According to vdW-DF2, cubic TaNbCo₄ (space group F-43m, cubic) has a density of states within about 0.2 eV of the Fermi level of 1.721 states/eV per atom.
At the M08-HX level, BaSrHfS4 (space group Cmmm) (+1% biaxial strain in the (001) plane, other dimensions held) shows a calculated smallest direct gap of 3.996 eV.